Calculated properties

LaYGe₃ (Cmcm), (001) facet, film 6.0 angstroms in thickness | DFT (PBEsol) (remark: doubtful) | density of electronic states g(E) within roughly 0.2 eV on either side of the Fermi level: 0.729 states/eV per atom
TaWSi₄ (P4/mmm), (101) facet, film 12.0 angstroms in thickness | r²SCAN+SOC | density of electronic states g(E) within roughly 0.2 eV on either side of the Fermi level: 0.402 states/eV per atom
Pt₂PdTe₆ (P3̄1m) | DFT (PBEsol) | density of electronic states g(E) within roughly 0.2 eV on either side of the Fermi level: 0.364 states/eV per atom | polycrystalline shear modulus in the Voigt-Reuss-Hill approximation: 35.44 GPa | Hill Young's modulus E_H: 89.71 GPa | elastic stiffness c11: 145.9 GPa | elastic stiffness c12: 50.78 GPa | elastic stiffness c13: 39.58 GPa
RuRhNi₂ (I4̄m2), (100) facet, film 3.6 angstroms in thickness | r2SCAN meta-GGA | density of electronic states g(E) within roughly 0.2 eV on either side of the Fermi level: 1.657 states/eV per atom